Formula	Case	Method	Remark	Result
clean amorphous HfO2	reaction Hf(NMe2)4 → Hf(NMe2)3* + NMe2* (Hf(NMe2)4 = tetrakis(dimethylamido)hafnium), A = 1.19 nm², P = 10 Pa	transition-state theory on rev-vdW-DF2//r²SCAN+rVV10	this method missed its lab check on sticking probabilities; one patch of a glass that a learned potential made; other bonds change too	lg(k_rev/s⁻¹), T = 250 °C 2.9; log10 of the reactive sticking probability at 250 °C 0.0
clean NiAl(110)	surface Ni atom (bonded to 6 Al and 4 Ni, and to Ti of the adsorbate; 0.1 Å below the adsorbate-free surface's top heavy atom) beside reacted TiI4 (split into I3Ti (on Ni) and I (on Al and Ni)), coverage 1.08 × 10¹⁴ cm⁻²	r²SCAN+rVV10	other products may be lower	minimum Ni–Al bond length 2.45 Å; longest Ni-Al bond distance 2.52 Å; minimum Ni–Ni bond length 2.79 Å; Ni-Ni bond length (max) 2.86 Å; surface–adsorbate Ni–Ti bond length 2.26 Å
amorphous SiO2 with 4.1 OH per nm²	reaction O-H* + HfCl4 → O-HfCl3* + HCl at a full inhibitor layer of methanesulfonic acid (bound by MeSO3H + OH* → CH3SO3* + H2O; 3.4 per nm²), less one molecule per cell,, 1.45 nm² cell, gas at 10 Pa	transition-state theory on HSE06-D3(BJ)//r²SCAN+rVV10	not checked against measurements; one patch of a glass that a learned potential made; the slab has a lower form; with estimated vibrations	log10(net TOF / s⁻¹) at 150 °C, without competing reactions 2.7; log10(net TOF / s⁻¹) at 250 °C, without competing reactions 3.0; log10(net TOF / s⁻¹) at 350 °C, without competing reactions 2.4
intermediate in the aqueous cleavage of the Si-Cl bond of SiCl2(OH)-Cl by F⁻	3 further explicit waters, etchant at 1 mol/L, associative path; at this point: adduct	B3LYP-D4/C-PCM	-	r(Si–Cl_leaving) 2.286 Å; Si–F bond distance (new bond) 1.627 Å; new bond–leaving group bond angle 87 deg